model SiOCH: methylated a-SiO₂, 2.8 Si-CH₃ nm⁻², 1.4 OH nm⁻², reaction O-H* + Si2H6 → O-SiH2(SiH3)* + H2, 1.45 nm² surface unit cell
functional: r2SCAN+rVV10
remark: one patch of a glass that a learned potential made; the slab may have a lower form
Bader atomic charge of the O atom taking part in the reaction, at the transition state: -1.55 e
Bader atomic charge of the Si atom taking part in the reaction, at the transition state: 2.20 e